Simulation summary

* aqueous cleavage of the Si-Si bond of Si(OSiH3)3-SiH3 (a cluster model of silicon under its native oxide) by water, pure water, 3 explicit water molecules added, via the associative pathway: PBE0-D3(BJ)/SMD//B3LYP-D4 (remark: this method missed its lab check) ΔG_RC relative to isolated reactants (T = 25 °C) 29.0 kJ mol⁻¹, first transition-state Gibbs energy referenced to infinitely separated reactants (silicon–oxygen bond formation and 2 hydrogen transfers, 25 °C) 90.6 kJ mol⁻¹, ΔG of the first intermediate (adduct) vs. separated reactants at 25 °C 79.8 kJ mol⁻¹, TS2 free energy referenced to the free reactants (H-transfer step, T = 25 °C) 82.4 kJ mol⁻¹, ΔG(IM2) relative to isolated reactants (adduct, T = 25 °C) 78.7 kJ mol⁻¹, Gibbs energy of the third transition state relative to the separated reactants (Si-Si breaks and H transfer, 25 °C) 116.7 kJ/mol
* the aqueous cleavage of the Si-H bond of Si(SiH3)3-H (a cluster model of silicon) by HF with HCl, 3 further explicit waters, etchant at 1 mol/L, its parts already together, direct path with no adduct: ωB97M-V/SMD//B3LYP-D4 (remark: this method missed its lab check) ΔG_RC relative to isolated reactants (T = 25 °C) 28.6 kJ mol⁻¹, relative Gibbs free energy of the TS for Si–F formation, Si–H cleavage and 2 H transfers at 25 °C (separated reactants = 0) 97.9 kJ mol⁻¹, free energy of the product complex with respect to the isolated reactants at 25 °C -42.7 kJ mol⁻¹
* aqueous cleavage of the Si-O bond of SiF2-O in the ring SiF2O(SiH2O)4 (a cluster model of SiO2) by HF with H3O⁺, 1 M pre-complexed etchant, +3 explicit H2O, associative route: LC-ωPBE-D3(BJ)/SMD//B3LYP-D4 (remark: this method missed its lab check) ΔG_RC relative to isolated reactants (T = 25 °C) 38.2 kJ mol⁻¹, ΔG_TS1 referenced to the separate reactants (Si–F bond making and H transfer, T = 25 °C) 57.0 kJ mol⁻¹, ΔG of the first intermediate (adduct) vs. separated reactants at 25 °C 42.5 kJ mol⁻¹, ΔG(IM2) relative to isolated reactants (adduct, T = 25 °C) 49.1 kJ mol⁻¹, free energy of the product complex with respect to the isolated reactants at 25 °C 36.5 kJ mol⁻¹
* aqueous cleavage of the Si-H bond of Si(OH)-H on an edge of a ten-atom cage cut from silicon and capped with H, as on a (100) face (a cluster model of silicon) by HF, 1 M etchant, 3 more waters treated explicitly, associative channel: ωB97M-V/SMD//B3LYP-D4 (remark: this method missed its lab check) ΔG_RC relative to isolated reactants (T = 25 °C) 17.6 kJ mol⁻¹, first transition-state Gibbs energy referenced to infinitely separated reactants (silicon–fluorine bond formation and 2 hydrogen transfers, 25 °C) 53.6 kJ mol⁻¹, Gibbs free energy change for forming the intermediate adduct from the separated reactants at 25 °C 52.2 kJ mol⁻¹, ΔG(TS2, Si–H cleavage + H transfer) vs. separated reactants at 25 °C 65.5 kJ mol⁻¹, free energy of the product complex with respect to the isolated reactants at 25 °C -72.2 kJ mol⁻¹
* the aqueous oxidation of the Ge-Si bond of GeH2(OH)-SiH3 (a cluster model of SiGe) by peracetic acid, 3 further explicit waters, etchant at 1 mol/L, multistep oxidation: PBE0-D3(BJ)/SMD//B3LYP-D4 (remark: this method missed its lab check) ΔG_RC relative to isolated reactants (T = 25 °C) 18.7 kJ mol⁻¹, Gibbs free energy of the first transition state (Si-O bond formation) relative to the separated reactants at 25 °C 73.5 kJ mol⁻¹, free energy of the intermediate before bond cleavage with respect to the isolated reactants at 25 °C 56.6 kJ mol⁻¹, Gibbs energy of the second transition state relative to the separated reactants (Ge-O forms, Ge-Si breaks, O-O breaks and 2 H transfers, 25 °C) 67.1 kJ/mol, free energy of the product complex with respect to the isolated reactants at 25 °C -418.3 kJ mol⁻¹
* GeH₂(OH)–SnH₃ + H2O (aqueous Ge–Sn cleavage, GeSn cluster model), pure water, 3 explicit water molecules added, direct reaction, no adduct formed: LC-ωPBE-D3(BJ)/SMD//B3LYP-D4 (remark: this method missed its lab check) ΔG_RC relative to isolated reactants (T = 25 °C) 14.9 kJ mol⁻¹, Gibbs energy at 25 °C of transition state 1 (Ge–O formation with Ge–Sn scission) with respect to the infinitely separated reactants 132.6 kJ mol⁻¹, Gibbs free energy change from the separated reactants to the bond-cleaved intermediate bearing a new group on the central atom at 25 °C 125.4 kJ mol⁻¹, TS2 free energy referenced to the free reactants (H-transfer step, T = 25 °C) 124.6 kJ mol⁻¹, free energy of the product complex with respect to the isolated reactants at 25 °C 24.1 kJ mol⁻¹
* aqueous-phase scission of the silicon–oxygen bond in SiF₃-OSiF₃ (a molecular model for SiO₂) by the HF₂⁻ ion, 1 M etchant, 3 more waters treated explicitly, associative channel: PBE0-D3(BJ)/SMD//B3LYP-D4 (remark: this method missed its lab check) ΔG_RC relative to isolated reactants (T = 25 °C) 17.5 kJ mol⁻¹, ΔG of the first intermediate (adduct) vs. separated reactants at 25 °C -17.7 kJ mol⁻¹, G(TS2) − G(separated reactants) at 25 °C (TS2: Si–F formation + 4 H transfers) 7.6 kJ mol⁻¹, ΔG(IM2) relative to isolated reactants (adduct, T = 25 °C) -38.8 kJ mol⁻¹, ΔG(TS3, Si–O cleavage) vs. separated reactants at 25 °C -15.5 kJ mol⁻¹, Gibbs energy ΔG at 25 °C of the third intermediate (an adduct) referenced to infinitely separated reactants -30.3 kJ mol⁻¹
* the aqueous cleavage of the Si-N bond of Si(OH)-NH at a corner of the cage Si4(NH)6, whose other corners bear H (a cluster model of silicon nitride) by OH⁻, 3 further explicit waters, etchant at 1 mol/L, associative path: LC-ωPBE-D3(BJ)/SMD//B3LYP-D4 (remark: this method missed its lab check) ΔG_RC relative to isolated reactants (T = 25 °C) -7.0 kJ mol⁻¹, ΔG_TS1 referenced to the separate reactants (Si–O bond making and H transfer, T = 25 °C) 51.3 kJ mol⁻¹, Gibbs free energy change for forming the intermediate adduct from the separated reactants at 25 °C 23.0 kJ mol⁻¹, free energy of the second transition state (Si–N bond breaking and 2 hydrogen transfers) with respect to the isolated reactants at 25 °C 33.3 kJ mol⁻¹, free energy of the product complex with respect to the isolated reactants at 25 °C -96.5 kJ mol⁻¹
* splitting of the silicon–nitrogen bond of Si(OH)₂-NH in the Si(OH)₂NH(SiH₂NH)₃ ring, a molecular model of silicon nitride, on reaction with H₃PO₄ in water, 1 M etchant, 3 more waters treated explicitly, associative channel: PBE0-D3(BJ)/SMD//B3LYP-D4 (remark: this method missed its lab check) ΔG_RC relative to isolated reactants (T = 25 °C) 9.5 kJ mol⁻¹, Gibbs free energy of the first transition state (Si-O bond formation) relative to the separated reactants at 25 °C 38.0 kJ mol⁻¹, Gibbs free energy change for forming the intermediate adduct from the separated reactants at 25 °C 8.5 kJ mol⁻¹, Gibbs free energy of TS2 (Si–N bond cleavage) relative to the separated reactants at 25 °C 25.2 kJ mol⁻¹, free energy of the product complex with respect to the isolated reactants at 25 °C -47.5 kJ mol⁻¹
* H₃PO₄-mediated Hf–O bond scission in the HfO₂ model cluster Hf(OH)₂F-OHf(OH)₃ in water, plus 3 explicit H2O, etchant conc. 1 M, route beginning with attachment of the incoming group to the metal: ωB97M-V/SMD//B3LYP-D4 (remark: this method missed its lab check; includes the metal's uptake of water; the metal may hold too few waters; forms with a further bridge, which can be much lower, were left out) ΔG_RC relative to isolated reactants (T = 25 °C) -107.8 kJ mol⁻¹, Gibbs free energy of the first transition state (Hf-O bond formation) relative to the separated reactants at 25 °C -87.2 kJ mol⁻¹, ΔG of the first intermediate (bond unbroken, new non-aqua ligand on the metal) vs. separated reactants at 25 °C -140.5 kJ mol⁻¹, free energy of intermediate 2, with the bond unbroken and a new non-aqua ligand on the metal centre, relative to the isolated reactants at 25 °C -82.7 kJ mol⁻¹, ΔG(TS3, Hf–O cleavage) vs. separated reactants at 25 °C -67.3 kJ mol⁻¹, free energy of the product complex with respect to the isolated reactants at 25 °C -89.2 kJ mol⁻¹
* aqueous-phase B–O bond scission by H2O in the B(OH)F–OSi(OH)₃ cluster model of borosilicate glass, pure water, 3 explicit water molecules added, via the associative pathway: DLPNO-CCSD(T)/CBS//B3LYP-D4 plus ωB97M-V/SMD solvation (remark: this method missed its lab check) ΔG_RC relative to isolated reactants (T = 25 °C) 9.2 kJ mol⁻¹, Gibbs free energy of the first transition state (B-O bond formation) relative to the separated reactants at 25 °C 24.6 kJ mol⁻¹, ΔG of the first intermediate (adduct) vs. separated reactants at 25 °C 8.7 kJ mol⁻¹, ΔG(IM2) relative to isolated reactants (adduct, T = 25 °C) 22.8 kJ mol⁻¹, Gibbs energy ΔG at 25 °C of the third intermediate (an adduct) referenced to infinitely separated reactants 32.0 kJ mol⁻¹, ΔG_TS4 relative to the sum of the isolated reactants (B-O scission, T = 25 °C) 37.1 kJ mol⁻¹
* W-O cleavage by aqueous acetic acid in a WO₂(OH)-OWO₂OH cluster representing WO₃, plus 3 explicit H2O, etchant conc. 1 M, route beginning with attachment of the incoming group to the metal: PBE0-D3(BJ)/SMD//B3LYP-D4 (remark: this method missed its lab check; includes the metal's uptake of water; the metal may hold too few waters; forms with a further bridge, which can be much lower, were left out) ΔG_RC relative to isolated reactants (T = 25 °C) -27.1 kJ mol⁻¹, Gibbs free energy of the first transition state (W-O bond formation) relative to the separated reactants at 25 °C 4.0 kJ mol⁻¹, ΔG of the first intermediate (bond unbroken, new non-aqua ligand on the metal) vs. separated reactants at 25 °C -24.7 kJ mol⁻¹, TS2 free energy referenced to the free reactants (H-transfer step, T = 25 °C) 5.1 kJ mol⁻¹, free energy of intermediate 2, with the bond unbroken and a new non-aqua ligand on the metal centre, relative to the isolated reactants at 25 °C 5.0 kJ mol⁻¹, free energy of the product complex with respect to the isolated reactants at 25 °C 7.9 kJ mol⁻¹